monoclinic Ga2O3, gallium monovacancy complexed with indium incorporated on the gallium sublattice, q = -3 e, on the Ga site with 4 O neighbours at 1.84 to 1.87 Å, the Ga site with 4 O neighbours at 1.84 to 1.87 Å, the Ga site with 4 O neighbours at 1.84 to 1.87 Å and the Ga site with 6 O neighbours at 1.94 to 2.08 Å by r2SCAN (remark: such values missed their lab check) → initial-state O 1s BE shift vs. the perfect crystal (avg. of 2 atoms, 1.5 Å from defect center) -0.81 eV, O 1s initial-state CLS (binding-energy scale, perfect-crystal reference) of one atom at a distance of 2.1 Å from the defect centre -1.51 eV, O 1s initial-state CLS (binding-energy scale, perfect-crystal reference) of one atom at a distance of 2.4 Å from the defect centre -1.54 eV, O 1s initial-state CLS (binding-energy scale, perfect-crystal reference) of one atom at a distance of 2.7 Å from the defect centre -1.40 eV, O 1s initial-state CLS (binding-energy scale, perfect-crystal reference) of one atom at a distance of 2.8 Å from the defect centre -1.44 eV, initial-state O 1s BE shift vs. the perfect crystal (avg. of 2 atoms, 3.0 Å from defect center) -1.29 eV
ZrSiO4 in I4_1/amd, yttrium incorporated on the zirconium sublattice complexed with fluorine incorporated on the oxygen sublattice, defect charge of 0 by r2SCAN (remark: such values missed their lab check) → O 1s initial-state CLS (binding-energy scale, perfect-crystal reference) of one atom at a distance of 2.3 Å from the defect centre -0.16 eV, initial-state O 1s BE shift vs. the perfect crystal (avg. of 2 atoms, 2.4 Å from defect center) -0.33 eV, initial-state O 1s BE shift vs. the perfect crystal (avg. of 2 atoms, 2.5 Å from defect center) -0.45 eV, Si 2p initial-state CLS (binding-energy scale, perfect-crystal reference) of one atom at a distance of 2.8 Å from the defect centre 0.84 eV, O 1s initial-state CLS (binding-energy scale, perfect-crystal reference) of one atom at a distance of 3.2 Å from the defect centre -0.33 eV, initial-state O 1s core-level binding-energy shift relative to the perfect crystal (single atom 3.3 Å from the defect center, lower value of the 2 inequivalent sites at that distance) -0.36 eV
hexagonal La2O3, hydrogen interstitial complexed with zirconium incorporated on the lanthanum sublattice, defect charge of -2 by r2SCAN (remark: such values missed their lab check) → initial-state O 1s BE shift vs. the perfect crystal (avg. of 2 atoms, 4.2 Å from defect center) -0.18 eV, O 1s initial-state CLS (binding-energy scale, perfect-crystal reference) of one atom at a distance of 4.3 Å from the defect centre 0.25 eV, O 1s initial-state CLS (binding-energy scale, perfect-crystal reference) of one atom at a distance of 5.1 Å from the defect centre -0.12 eV
ordered Hf0.5Zr0.5O2 in Pc, scandium incorporated on the hafnium sublattice complexed with carbon incorporated on the oxygen sublattice, polar orthorhombic phase, alternating Hf/Zr (001) layers, charge state +1, O site coordinated by 2 Hf (2.04–2.13 Å) and 1 Zr (2.17 Å) by r2SCAN (remark: such values missed their lab check; the ground state's spin is unsure) → O 1s initial-state CLS (binding-energy scale, perfect-crystal reference) of one atom at a distance of 1.8 Å from the defect centre 1.58 eV, O 1s initial-state CLS (binding-energy scale, perfect-crystal reference) of one atom at a distance of 2.3 Å from the defect centre 0.04 eV, O 1s initial-state CLS (binding-energy scale, perfect-crystal reference) of one atom at a distance of 2.4 Å from the defect centre 1.58 eV, initial-state O 1s core-level binding-energy shift relative to the perfect crystal (single atom 2.6 Å from the defect center, lower value of the 2 inequivalent sites at that distance) -0.05 eV, initial-state O 1s core-level shift (CLS, binding-energy scale) from pristine bulk for one atom in the shell 2.6 Å from the defect center, higher in value of the shell's 2 site classes 0.09 eV, O 1s initial-state CLS (binding-energy scale, perfect-crystal reference) of one atom at a distance of 3.0 Å from the defect centre 0.23 eV